Calculated properties

| Formula | Space group | System | Functional | Result |
|---|---|---|---|---|
| Al4BaSe4SrTe4 | C222, no. 21 | - | MACE-MPA-0 (machine-learned potential) | energy of formation -1.08 eV/atom |
| Mg2Pb3S3Se2 | Imm2 | -1% biaxial strain in the (001) plane | hybrid DFT (HSE06) | lattice constant a 3.978 Å; lattice constant b 5.797 Å; lattice constant c 20.80 Å; density 6.399 g/cm³; mean distance to the nearest neighbour 2.744 Å; shortest distance from Pb to its first shell of neighbours 2.808 Å |